Calculated properties

| formula | symmetry | functional | result |
|---|---|---|---|
| monoclinic NaCdMnCl5 | No. 15 | hybrid DFT (HSE06) | max. abs. magnetic moment per Mn atom (within atomic spheres) 4.33 μ_B |
| monoclinic Mg3Zn3Ga | No. 12 | DFT (r2SCAN) | Zn 3d partial density of states at the Fermi level per eV per Zn atom 0.006; Ga 4s partial density of states at the Fermi level per eV per Ga atom 0.057; Ga 4p partial density of states at the Fermi level per eV per Ga atom 0.44 |
| orthorhombic La3RhPd2 | No. 65 | DFT (r2SCAN) | DOS(E_F) 0.56 per eV per atom |
| Sc6MgAl5 | Cmmm | DFT (r2SCAN) | real part of the dielectric function at 633 nm -2.4; imaginary part of the dielectric constant at a wavelength of 633 nm 30 |
| monoclinic Zr8ZnSn2 | No. 12 | DFT (r2SCAN) | magnetic moment per atom 0.08 μ_B/atom |
| tetragonal La2ScRh4Si3 | No. 115 | DFT (r2SCAN) | nearest-neighbour Rh–Si distance 2.43 Å; nearest-neighbour Sc–Rh distance 2.61 Å; nearest-neighbour La–Rh distance 3.16 Å |
| Ca2Fe2Si2N | C2/m | DFT (r2SCAN) | mean Bader atomic volume of calcium 12.9 Å3; mean Bader atomic volume of iron 14.0 Å3; mean Bader atomic volume of silicon 22.3 Å3; mean Bader atomic volume of nitrogen 14.1 Å3 |
| hexagonal KLuPo2 | No. 194 | r2SCAN+rVV10 | mean net atomic charge of K from Bader analysis 0.78 e; mean net atomic charge of Lu from Bader analysis 1.76 e; mean net atomic charge of Po from Bader analysis -1.27 e |
| Sr2MgAg | P4/mmm | DFT (r2SCAN) | Mg quadrupolar coupling constant C_Q (absolute value) 0.597 MHz; highest Mg NQR frequency 0.179 MHz; electric field gradient (EFG) V_zz at silver nuclei -2.94 ×10²¹ V/m²; (V_xx − V_yy)/V_zz at the Ag site 0.00 |
| tetragonal Ca2Pd3CuSi4 | No. 115 | DFT (r2SCAN) | mean Bader atomic volume of calcium 13.1 Å3; mean Bader atomic volume of palladium 21.7 Å3; mean Bader atomic volume of copper 15.1 Å3; mean Bader atomic volume of silicon 16.3 Å3 |
| orthorhombic CaMg6Zn6 | No. 71 | DFT (r2SCAN) | d_NN(Zn–Zn) 2.68 Å; nearest-neighbour Mg–Zn distance 2.79 Å; d_NN(Mg–Mg) 2.86 Å; nearest-neighbour Ca–Mg distance 3.25 Å |
| monoclinic KPaI6 | No. 12 | r2SCAN+rVV10 | electron effective mass m_n* (density of states) 29 m0; effective DOS N_c (T = 300 K) 4e+21 per cm³; energy difference between the first and second conduction bands 0.12 eV; hole effective mass 1.3 m0; in-plane hole mass 2.1 m0; hole DOS effective mass 1.5 m0 |